Computed values

With r²SCAN, we obtain for Ti₂Ir₄BeZn [R3̄m] a ρ_calc of 14.43 g/cm3, an E_hull (compound itself excluded from the hull) of 4 meV/atom, a cohesive energy of the solid of 6.22 eV per atom and a Fermi-level density of states of 0.05 per eV per atom.
Calculations on PoSe₃ [P2/m] with optB86b-vdW yield a ρ_calc of 6.77 g/cm3.
With r²SCAN, we obtain for Zn₂Pt₂SnO₈ [Pm] a ρ_calc of 8.70 g/cm3, an E_hull (compound itself excluded from the hull) of 28 meV/atom and a cohesive energy of the solid of 4.31 eV per atom.
With r²SCAN, we obtain for Cu3Ti-type Cu₃Sn a ρ_calc of 9.16 g/cm3, an E_hull (compound itself excluded from the hull) of 32 meV/atom, a cohesive energy of the solid of 3.70 eV per atom and a Fermi-level density of states of 0.26 per eV per atom. Measurements on it find a density of 8.9 g/cm³ (orthorhombic Cu3Ti type).